DFT results

r2SCAN+rVV10 on rev-vdW-DF2 geometries run on bare Ni(111), ordered monolayer of the sulfonic acid C6H6O3S (R-SO3H → RSO3* + ½ H2, R = phenyl), 3.21 molecules per nm², 1 per cell (remark: not checked against measurements) finished: ΔE_rxn per molecule (vs uncoated surface + gas, negative if favourable) = -1.81 eV, work function of the unfunctionalized surface = 5.01 eV
BEEF-vdW on rev-vdW-DF2 geometries run on Al(111) (clean surface), ordered monolayer of the thiol C6H6S (R-SH → RS* + ½ H2, R = phenyl), 3.63 molecules/nm², 1 per cell (remark: not checked against measurements; a thicker slab binds a little more weakly) finished: ΔE_rxn per molecule (vs uncoated surface + gas, negative if favourable) = -1.17 eV
BEEF-vdW on rev-vdW-DF2 geometries run on uncoated wurtzite-phase ZnO (10-10), ordered monolayer of the phosphonic acid C12H24F3O3P (R-PO(OH)2 → RPO3H* + H*, R = 12,12,12-trifluorododecyl, H* on a surface anion), 2.98 molecules/nm², 1 per cell (remark: not checked against measurements) finished: ΔE_rxn per molecule (vs uncoated surface + gas, negative if favourable) = -3.78 eV